compound  space group  case  method  remark  result
monoclinic Ga₂O₃  -  vacancy–Mg complex (VGa–MgGa), at Ga sites with 4 O neighbors (average 1.84 Å) and 6 O neighbors (average 2.00 Å), spin moment 2 μB in the -2 charge state and 1 μB in the -3 charge state, with the -2 charge state in a metastable structure  HISS + one-dimensional multiphonon theory with HSE06 coupling  the pair isn't bound at some charges; an unsure charge correction; the host also self-traps holes; its two charges lie on unlike sites; from an extrapolated curve; other routes probably dominate; near or past the s-wave limit, so it only shows fast capture; such values missed their lab check badly, and real capture can be far faster  direct multiphonon capture cross-section at 300 K (hole capture at charge -3) 1.1e-14 cm²
4H-SiC  P6₃mc, No. 186  vacancy–Al complex (VSi–AlSi), first defect on the hexagonal (h) and second on the cubic (k) Si site, net magnetic moment 3 μB when the charge is -2 and 2 μB when it is -3  DD-r2SCAN + one-dimensional multiphonon theory with HSE06 coupling  the spin is unsure; the pair isn't bound at some charges; from an extrapolated curve; such values missed their lab check badly, and real capture can be far faster  direct multiphonon capture cross-section at 300 K (electron capture at charge -2) 2.2e-20 cm²
HfO₂  Pca2₁, No. 29  Mg substitutional on Hf (MgHf), total magnetic moment 1 μB for q = -1 and 0 μB for q = -2  HISS + one-dimensional multiphonon theory with HSE06 coupling  one charge is never the lowest (negative U); from an extrapolated curve; near or past the s-wave limit, so it only shows fast capture; such values missed their lab check badly, and real capture can be far faster  direct multiphonon capture cross-section at 300 K (hole capture at charge -2) 6.1e-13 cm²
diamond cubic Si  Fd-3m  Bi on Si's site next to Bi on Si's site, net spin 1 μB at charge +1 and 0 μB at charge 0  HSE06 + one-dimensional multiphonon theory  one charge is never the lowest (negative U); it has rearranged away from the named sites; the pair isn't bound at some charges; one vibration describes it poorly; from an extrapolated curve; near or past the s-wave limit, so it only shows fast capture; such values missed their lab check badly, and real capture can be far faster  direct multiphonon capture cross-section at 300 K (electron capture at charge +1) 4.5e-12 cm²; direct multiphonon capture cross-section at 150 K (electron capture at charge +1) 1.2e-11 cm²; direct multiphonon capture cross-section at 450 K (electron capture at charge +1) 2.4e-12 cm²; direct multiphonon capture coefficient at 300 K (electron capture at charge +1) 9.3e-05 cm³/s; activation energy of the capture cross-section near 300 K (electron capture at charge +1) -0.04 eV
wurtzite GaN  P63mc  Sn on Ga's site next to interstitial H, net spin 1 μB at charge +1 and 0 μB at charge 0, in a metastable form at charge 0  DD-r2SCAN + one-dimensional multiphonon theory with HSE06 coupling  one charge is never the lowest (negative U); such values missed their lab check badly, and real capture can be far faster  direct multiphonon capture cross-section at 300 K (hole capture at charge 0) 7.6e-23 cm²
HfZrO₄  Pc, No. 7  Sb substitutional on Hf (SbHf), total magnetic moment 1 μB for q = 0 and 0 μB for q = -1  HSE06 + one-dimensional multiphonon theory  one charge is never the lowest (negative U); the host also self-traps holes; other routes probably dominate; such values missed their lab check badly, and real capture can be far faster  direct multiphonon capture cross-section at 300 K (hole capture at charge -1) 2.8e-22 cm²; direct multiphonon capture cross-section at 150 K (hole capture at charge -1) 6.3e-23 cm²; direct multiphonon capture cross-section at 450 K (hole capture at charge -1) 2.1e-21 cm²; direct multiphonon capture coefficient at 300 K (hole capture at charge -1) 2.1e-15 cm³/s; activation energy of the capture cross-section near 300 K (hole capture at charge -1) 0.10 eV
α-Al₂O₃  -  Si substitutional on Al (SiAl), total magnetic moment 0 μB for q = -1 and 1 μB for q = -2  DD-r2SCAN + one-dimensional multiphonon theory with HSE06 coupling  it has rearranged away from the named sites; such values missed their lab check badly, and real capture can be far faster  direct multiphonon capture cross-section at 300 K (electron capture at charge -1) 2.9e-20 cm²
InGaZnO₄  P2/m, No. 10  N–Mg complex (NO–MgZn), cation-ordered model, O sublattice site surrounded by 2 Ga + 2 Zn at 2.03 Å on average, spin moment 1 μB at charge +2 and 0 μB at charge +1, higher-energy local minimum at charge +2  DD-r2SCAN + one-dimensional multiphonon theory with HSE06 coupling  one charge is never the lowest (negative U); the pair isn't bound at some charges; from an extrapolated curve; such values missed their lab check badly, and real capture can be far faster  direct multiphonon capture cross-section at 300 K (hole capture at charge +1) 5.1e-18 cm²